{"compound": "Nb7Mo5", "space_group": "Cmmm", "method": "DFT-r2SCAN", "interband ε2 (0.5 eV)": 63, "interband ε2 (0.75 eV)": 40, "interband ε2 (1 eV)": 30, "interband ε2 (1.25 eV)": 26, "interband ε2 (1.5 eV)": 27, "interband ε2 (2 eV)": 26}
{"compound": "YNiRhSi2", "space_group": "I-4m2", "method": "DFT-r2SCAN", "nearest neighbours (Ni–Si) [Å]": 2.35, "nearest neighbours (Rh–Si) [Å]": 2.35, "nearest neighbours (Y–Si) [Å]": 3.05}
{"compound": "ZnCu2Pt", "space_group": "I-4m2, no. 119", "method": "DFT-r2SCAN", "plasma frequency [eV]": 7.22, "rms Fermi velocity [×10⁵ m/s]": 10.2, "resistivity times mean free path [×10⁻¹⁶ Ω m²]": 9.68, "lowest plasma frequency [eV]": 6.47, "highest plasma frequency [eV]": 8.53, "resistivity times mean free path along best axis [×10⁻¹⁶ Ω m²]": 7.01}
{"compound": "Ba8Sb", "space_group": "I4/mmm, no. 139", "method": "DFT-r2SCAN", "density [g/cm³]": 3.95}